[r²SCAN] SrNiZn₃ in Cmcm, no. 63: Fermi-level density of states = 0.47 per eV per atom
[r²SCAN+U] RbBaVF₆ in P3m1, no. 156: shortest V–F bond length = 1.94 angstrom, shortest Ba–F bond length = 2.79 angstrom, shortest Rb–F bond length = 2.86 angstrom
[r²SCAN+rVV10] C₁₂H₁₂N₂S₂ in P2₁/c, no. 14: S 3p PDOS per atom integrated over occupied states = 3.8, mean energy of the filled sulfur 3p states measured from the valence band edge = -2.71 eV
[r²SCAN] CrIrPt₂ in P4/mmm, no. 123: 450 nm reflectance = 64 %, 550 nm reflectance = 58 %, 633 nm reflectance = 63 %, 650 nm reflectance = 63 %
[r²SCAN] Cs2NaAmF6 in Fm-3m: main component Vzz of the EFG tensor at Cs = -0.30 ×10²¹ V/m², quadrupole asymmetry parameter for cesium = 0.00, size of the Cs NMR quadrupolar coupling CQ = 0.025 MHz, max. NQR freq. (Cs) = 0.005 MHz, main component Vzz of the EFG tensor at Na = -0.071 ×10²¹ V/m², quadrupole asymmetry parameter for sodium = 0.00
[r²SCAN+rVV10] LaAg₂Cl₅ in C2/c, no. 15: b-axis electron effective mass = 0.57 m_e, me* (3° from [101]) = 0.65 m_e, me* (19° from [10−1]) = 0.86 m_e
[r²SCAN] Rh₂SiSb in P2₁/m, no. 11: C46 = -8.4 GPa
[r²SCAN] LaYCo₃ in Cmcm, no. 63: net magnetization = 0.00 Bohr magnetons per atom